Simulation summary

[r2SCAN meta-GGA] Ru2BaGe2 (Fddd, No. 70), dilute solid solution of phosphorus (remark: it replaces Ge): E_sol at the solubility limit = -0.10 eV, solute relaxation volume = -6.2 Å³ per solute atom
[r2SCAN with HSE06 band edges] γ-TaON, vacancy on the oxygen sublattice, 4i site, fractional coordinates 0.14, 0, 0.51, growth regime where this defect forms most readily: formation energy at the VBM for charge state +2 = -3.39 eV
[r2SCAN with HSE06 band edges] Ga3InO6 (P-1, No. 2), substitutional silicon impurity at the gallium site, 2i site, fractional coordinates 0.11, 0.17, 0.71, growth regime where this defect forms most readily: formation energy at the VBM for charge state +1 = -3.03 eV, formation energy at the VBM for charge state 0 = 0.70 eV
[r2SCAN with HSE06 band edges] Zn2GaPN4 (I-4), O on N's site, in equilibrium with the phases into which the crystal would decompose (remark: further charges may be stable): formation energy at the VBM for charge state +1 = -1.68 eV, formation energy at the VBM for charge state -1 = 5.91 eV
[r2SCAN with HSE06 band edges] Ca3InP3 (Pnma), Cr on In's site: (0/+) level relative to the valence band maximum = 0.51 eV, (0/+) level's depth below the conduction band minimum = 1.17 eV, (-/0) level relative to the valence band maximum = 0.82 eV, (-/0) level's depth below the conduction band minimum = 0.85 eV, (2-/-) level relative to the valence band maximum = 1.38 eV, (2-/-) level's depth below the conduction band minimum = 0.30 eV
[DD-RSH-CAM] Au3SbS3 (R3c, No. 161), hydrogen interstitial: (0/+) level relative to the valence band maximum = 1.52 eV, (0/+) level's depth below the conduction band minimum = 0.57 eV, (-/0) level relative to the valence band maximum = 1.84 eV, (-/0) level's depth below the conduction band minimum = 0.24 eV
[r2SCAN+U] TaMnLaSrO6 (Pc, No. 7), (010) face, top layer O, then O: surface energy = 1.16 J/m2
[r2SCAN meta-GGA] CdPb6TeO10 (C2221, No. 20), (011) face, top layer O (out of CdO), then 2 Pb (out of Pb2O2), 2 O (out of Pb2O2), PbO, Cd (out of CdO) and O: calculated surface bandgap E_g = 2.46 eV
[DD-RSH-CAM] Al2MgO4 spinel, magnesium-on-aluminum antisite defect (remark: further charges may be stable): free-to-bound emission linewidth at 300 K (electron capture in charge state 0) = 0.88 eV
[r2SCAN meta-GGA] Ru2CaGe2 (I4/mmm, No. 139), (101) face, top layer Ge, then Ru: surface relaxation Δz of the outer Ge atoms (relative to the slab center, outward positive) = 0.03 Å
[r2SCAN+rVV10 with HSE06 band edges] Te2SO7 (Pmn21, No. 31), vacancy on the tellurium sublattice, growth conditions giving the lowest defect formation energy (remark: From another starting structure this defect rearranged the whole cell, so a lower form exists, its energies are upper limits, and its levels may be wrong): formation energy at the VBM for charge state +2 = 3.88 eV, formation energy at the VBM for charge state +1 = 4.07 eV, formation energy at the VBM for charge state 0 = 5.38 eV, formation energy at the VBM for charge state -1 = 6.58 eV, formation energy at the VBM for charge state -3 = 10.60 eV, formation energy at the VBM for charge state -4 = 12.13 eV
[r2SCAN+rVV10 with HSE06 band edges] Sn2HgMgP4 (I-4, No. 82), substitutional carbon impurity at the phosphorus site, growth conditions giving the lowest defect formation energy: formation energy at the VBM for charge state 0 = 3.40 eV, formation energy at the VBM for charge state -1 = 3.44 eV